Computed values

GGA-PBEsol run on TaNb3Mo2 (P-3m1), (11-20) surface, 9.1 Å slab finished: surface energy = 2.66 J/m²
GGA-PBEsol run on FeCrSi2 (P21) finished: shortest distance between two atoms = 2.233 Å
GGA-PBE run on AgIn (C2/m) finished: formation energy = 0.02 eV per atom
PBEsol+D3 run on BiGaO3 (R3c), (11-20) surface, 8.3 Å film finished: electron affinity = 4.11 eV